DFT results

interface of BaSnO3 with Sr0.5Ba0.5HfO3 grown on BaSnO3(001) | a dielectric-dependent hybrid + spin-orbit coupling (remark: this method failed a lab check: barrier for electrons) | electron barrier from the first layer into the second: 3.04 eV
hexagonal Mg(0001)/C49 ZrSi2(021) interface, coincidence cell 4 | r2SCAN+rVV10 | work of separation: 1.74 J/m² | shortest distance across: 2.51 Å | contact potential: -1.03 eV
hexagonal Nd(0001)/tetragonal Y2BiO2(101) interface | r2SCAN+rVV10 | work of separation: 1.96 J/m² | shortest distance across: 2.21 Å | contact potential: -0.346 eV
hexagonal Mg(0001)/hexagonal Ti(0001) interface, coincidence cell 4 | r2SCAN+rVV10 | work of separation: 2.53 J/m² | shortest distance across: 2.79 Å | contact potential: -0.862 eV
W3Cd/a-Al2O3 gate stack | r2SCAN (remark: a learned potential made the glass; this method failed a lab check: effective work function on HfO₂) | effective work function: 4.13 eV
1L-WSi2N4 in contact with NbSe2 | r2SCAN+rVV10 | unrelaxed work of separation: 0.309 J/m² | spacing: 3.36 Å | work function of the contact: 5.79 eV | change of vacuum level on adding the sheet: -0.601 eV
interface of Ge with AlP0.0625As0.9375 grown on Ge(110) | HSE06 + spin-orbit coupling | hole barrier from the first layer into the second: 1.29 eV | computed first layer's gap: 0.716 eV | computed second layer's gap: 1.98 eV
Pd2Ge/Cd2SeTe(001) | r2SCAN with HSE06 band edges (remark: this method failed a lab check: a barrier's change between two contacts on one III–V crystal; this method failed a lab check: a barrier's change between two nitrides or other such compounds on Si or Ge) | electron barrier: 0.103 eV | hole barrier: 0.993 eV
body-centered cubic Nb(110)/tetragonal Ba3In2O6(001) interface | r2SCAN+rVV10 with HSE06 band edges (remark: this method failed a lab check: a barrier's change between two metals on one substrate) | electron barrier: -0.438 eV | hole barrier: 2.55 eV
PtS2 on PtSSe | r2SCAN+rVV10 with HSE06 band edges | electron barrier from the lower sheet into the upper: -0.290 eV
TaNi2 (I4/mmm) | r2SCAN | bulk modulus: 235 GPa
P6/mmm BaAg5(0001) on Fm-3m Rh2P(111) | r2SCAN+rVV10 | work of separation: 2.02 J/m² | shortest distance across: 2.61 Å | contact potential: -0.625 eV